compound & symmetry & case & theory & result \\
\hline
LaBaO & P4/nmm & point defect Gd$_\text{La}$, 1 out of 8 & DFT-PBEsol & lattice constant a 4.162 Å; lattice constant c 12.51 Å; mean distance from the doped site to its 4 nearest neighbours 2.277 Å; change in volume per atom -1.261 % \\
NiRuSc$_2$ & Fm$\bar{3}$m & point defect Mg$_\text{Sc}$, 1 out of 16 & DFT-r2SCAN & lattice constant a 6.322 Å; mean distance from the doped site to its 8 nearest neighbours 2.751 Å; change in volume per atom -0.694 % \\